crystal & system & method & remark & gain of s electrons in the atom's sphere (relative to the same atom without the defect) \\
\hline
a-InGaZnO (In:Ga:Zn = 1:1:2) & In atom (with a share of the trapped electrons; neighbours O at 2.15, 2.24, 2.32 and 2.33 Å; nearest metal Zn at 2.67 Å; 1.89 Å from the defect) at an O vacancy with one H 3.7 Å away (charge -1; as H on metal; the missing O was bonded to 2 Ga and 1 Zn; the metals nearest to the vacant site are Zn at 1.4 Å, In at 1.9 Å, Zn at 2.3 Å, Ga at 3.0 Å and Zn at 3.3 Å) & r²SCAN & a learned potential made the glass; metals trap two of the electrons, and in HSE06 such forms are almost never as stable as charge +1 & 0.12 \\